First-principles data

When an m-HfO2 (111) slab in vacuum (P21/c, 6 cation layers) (2 substitutional Gd (surface-layer Hf site) and 1 V_O per 49 Å² supercell, clean slab) is calculated with PBEsol on r2SCAN+rVV10 geometries (remark: not checked against measurements), the solution energy relative to bixbyite Gd2O3 and monoclinic HfO2 is -0.350 eV per Gd and the change in the vacuum level difference across the slab relative to the undoped slab (surface closer to the dopants minus surface farther away) is -0.31 eV.